Calculated properties

KLaRu2O6 (Amm2), (001) plane strained biaxially by +4.5%, remaining dimensions unchanged | PBEsol | lowest ω_opt(Γ) (< 0 if imaginary) 84.63 cm⁻¹
lithium calcium aluminum fluoride (LiCAF), -1.5% (0001) biaxial strain | LDA (remark: doubtful) | hole conductivity effective mass (directional harmonic mean) 8.001 m_e
SnSi11 (P3m1) | MACE-MPA-0 (machine-learned potential) | atomic volume 22 Å³/atom
Cs2TiF6 (cesium hexafluorotitanate) (P-3m1), under uniaxial strain of +1.2% in the [1-100] direction | PBEsol | calculated VBM–CBM gap 5.0 eV
PbAl2HfO6 (P4/mmm) | TPSS | calculated VBM–CBM gap 2.1 eV
Hg2TeS (R-3m), on the lattice of Pb2TeS | PET-OMat-S (machine-learned potential) | elastic stiffness c11 21.11 GPa | elastic stiffness c12 18.80 GPa | elastic stiffness c13 7.88 GPa | elastic stiffness c33 32.23 GPa | elastic stiffness c44 -0.86 GPa
fcc erbium | PBEsol (remark: not the ground state) | density of states within about 0.2 eV of the Fermi energy 8.800 states/eV per atom | Fermi-surface average of vF 0.599 10⁵ m/s | spin polarisation of the electronic states near the Fermi level -87.06 % | Hill shear modulus 11.74 GPa | VRH Young's modulus 30.22 GPa | elastic stiffness c11 28.67 GPa [experimental value: Er (P63/mmc): Young's modulus = 73.35 GPa; Er (hexagonal, P63/mmc): shear modulus = 28.3 GPa]
InSbSeTe2 (P21/m) | PBE+D3(BJ) | ρ 6.543 g/cm3 | mean nearest-neighbor separation 2.867 Å | lattice parameter a 7.244 Å | b lattice parameter 4.162 Å | c-axis lattice parameter 9.888 Å | lattice angle β of the conventional cell 103.6 °
NaC12 (P6/mmm) | rev-vdW-DF2 | atomic volume 9 Å³/atom
Hf2TiSe6 (P-3m1) | r2SCAN | calculated direct band gap 0.381 eV
GeSiN2O (Cc), +1.5% (010) biaxial strain | PET-OMAD-S (machine-learned potential) | atomic volume 13 Å³/atom
BaHgAs (P63/mmc) | PET-OMAD-S (machine-learned potential) (remark: without LO-TO splitting) | top zone-centre optical mode 125 cm⁻¹